When H2(ad) on a Rh(211) slab preloaded with 2.2 acac ligands per nm² (1.78 nm² cell, acac: acetylacetonate) is calculated with RPBE//rev-vdW-DF2 (remark: a rough estimate, and no saddle), the ΔE_pen of the molecule through the layer, relative to the free gas-phase molecule is 0.48 eV.
We ran RPBE//rev-vdW-DF2 on Al(CH3CH(CH2)CH3)3 adsorbed on Al-terminated θ-CuAl2(001) precovered with 7.1 Cl per nm² (supercell area of 1.83 nm²) (remark: a rough estimate, and no saddle; the path's top lies elsewhere) and found that its ΔE_pen of the molecule through the layer, relative to the free gas-phase molecule is 3.55 eV.
We ran RPBE//rev-vdW-DF2 on Zn(C2H5)2 adsorbed on Cl-precovered Mo(110) with 8.0 Cl atoms per nm² (supercell area of 1.12 nm²) (remark: a rough estimate, and no saddle) and found that its ΔE_pen of the molecule through the layer, relative to the free gas-phase molecule is 1.70 eV.